1. m-O2Zr, Au replacing Zr, net charge -1 e: r2SCAN (remark: such values missed their lab check) initial-state O 1s core-level binding-energy shift relative to the perfect crystal (single atom 3.0 Å from the defect center, highest value among 3 inequivalent sites at that distance) -0.07 eV, O 1s XPS binding energy shift from the pristine host (initial-state approximation, one atom 3.1 Å away from the defect center) -0.11 eV
2. hexagonal La2O3 [P-3m1], F on O's site next to Si on La's site, charge +2, on the O site with 6 La at 2.73 Å: r2SCAN (remark: such values missed their lab check) mean initial-state O 1s binding energy shift of 2 atoms at 1.7 Å from the defect centre, relative to the pristine crystal 0.71 eV, O 1s XPS binding energy shift from the pristine host (initial-state approximation, one atom 3.0 Å away from the defect center) 0.69 eV, O 1s XPS binding energy shift from the pristine host (initial-state approximation, one atom 3.2 Å away from the defect center) 0.88 eV, O 1s XPS binding energy shift from the pristine host (initial-state approximation, one atom 3.4 Å away from the defect center) 0.22 eV, O 1s XPS binding energy shift from the pristine host (initial-state approximation, one atom 3.5 Å away from the defect center) 0.19 eV, mean initial-state O 1s binding energy shift of 2 atoms at 4.4 Å from the defect centre, relative to the pristine crystal 0.13 eV
3. HfZrO4 [Pc], N on O's site next to W on Hf's site, polar orthorhombic phase, Hf and Zr in alternate (001) planes, charge +3, on the O site with 2 Hf at 2.04 to 2.13 Å and 1 Zr at 2.17 Å: r2SCAN (remark: such values missed their lab check) initial-state O 1s BE shift vs. pristine bulk (one atom at 3.1 Å from the defect center, lower-valued of 2 distinct environments there) 0.31 eV, initial-state O 1s core-level binding energy shift relative to the pristine crystal for an atom 3.1 Å from the defect center (higher value of 2 inequivalent site types at that distance) 0.55 eV, O 1s XPS binding energy shift from the pristine host (initial-state approximation, one atom 3.5 Å away from the defect center) 0.47 eV, O 1s XPS binding energy shift from the pristine host (initial-state approximation, one atom 3.7 Å away from the defect center) 0.44 eV, O 1s XPS binding energy shift from the pristine host (initial-state approximation, one atom 3.8 Å away from the defect center) 0.59 eV
4. monoclinic HfO2, Mg–Cu defect pair (Mg_Hf–Cu_i), net charge -3 e: r2SCAN (remark: such values missed their lab check) initial-state O 1s core-level binding energy shift relative to the pristine crystal for an atom 3.1 Å from the defect center (higher value of 2 inequivalent site types at that distance) -0.48 eV, initial-state O 1s BE shift vs. pristine bulk (one atom at 3.2 Å from the defect center, lower-valued of 2 distinct environments there) -0.94 eV, initial-state O 1s core-level binding energy shift relative to the pristine crystal for an atom 3.2 Å from the defect center (higher value of 2 inequivalent site types at that distance) -0.48 eV, O 1s XPS binding energy shift from the pristine host (initial-state approximation, one atom 3.3 Å away from the defect center) -0.55 eV, O 1s XPS binding energy shift from the pristine host (initial-state approximation, one atom 3.7 Å away from the defect center) -0.66 eV, O 1s XPS binding energy shift from the pristine host (initial-state approximation, one atom 4.1 Å away from the defect center) -0.81 eV